Simulation summary

With r²SCAN+rVV10, we obtain for N/NiSi(010) (coverage 14.2 atoms nm⁻², clean starting surface, Pnma cell with b shortest) (simulation cell with a 1.13 nm² cross-section parallel to the surface) (remark: a rebuilt layer, which a real surface needn't reach; from a provisional projection; the starting surface has a lower form) an average N–Ni ICOHP of added N atoms bonded to 1 Ni and 2 Si of -2.15 eV, a mean N-Ni bond order ICOBI for added N bonded to 1 Ni and 2 Si of 0.32, a mean Si–N ICOHP for added N bonded to 1 Ni and 2 Si of -9.26 eV and an avg. N–Si ICOBI, added N coordinated by 1 Ni and 2 Si atoms of 0.95.